## AsLiMn (space group P4/nmm, #129), in the CrMnAs lattice
DFT-PBEsol results
magnetization M: 0.92 μB/atom

## Pt$_2$S$_6$V (space group R$\bar{3}$, #148), AFM stacking of FM (10$\bar{1}$1) layers
rVV10 results
maximum atom-resolved spin moment: 1.137 μ_B

## Ni$_2$ScSi$_3$ (space group I4/mmm, #139)
DFT-r2SCAN results
formation energy from the elements: -0.68 eV per atom

## trirutile Bi$_2$MgO$_6$, (001) plane strained biaxially by +2%
DFT-PBEsol results
optical reflectivity at a wavelength of 589 nm: 22.78 %
index of refraction at 589 nm: 2.667
k (589 nm): 0.606
index of refraction at 193 nm: 2.220

## Al$_{10}$TaW (space group P312, #149)
DFT-r2SCAN results
average DOS within approximately ±0.4 eV of the Fermi level: 0.331 states/eV per atom
Voigt–Reuss–Hill shear modulus: 99.73 GPa
Young's modulus (Voigt–Reuss–Hill average): 238.8 GPa
c$_{11}$: 253.2 GPa
c$_{12}$: 68.51 GPa
c$_{13}$: 64.15 GPa

## S$_2$SbSnY$_4$ (space group P2/m, #10)
DFT-r2SCAN results
bulk elastic modulus: 70 GPa

## UIr2Ge2 (space group I4/mmm), +3% biaxial strain in the (001) plane
DFT-HSE06 results
remark: not the ground state
theoretical VBM–CBM gap: 0.00 eV

## TiSe (space group P-6m2), on the lattice of ZrSe
MS1 results
average DOS within approximately ±0.2 eV of the Fermi level: 0.230 states/eV per atom
mean magnitude of the group velocity on the Fermi surface: 2.034 10⁵ m/s

## C$_8$H$_{10}$P$_2$ (space group P2$_1$/c, #14), at 2 gigapascals
HSE06+D3(BJ) results
theoretical VBM–CBM gap: 4.16 eV

## Ge$_2$Y (space group Cmcm, #63)
BEEF-vdW results
formation energy from the elements: -0.60 eV per atom

## CoCu$_{11}$ (space group C2/m, #12)
r²SCAN+rVV10 results
volume: 11.3 Å³ per atom

## ZrIrCo4 (space group F-43m), +1.5% uniaxial strain along [001], other dimensions held
DFT-r2SCAN results
magnetization M: 1.21 μB/atom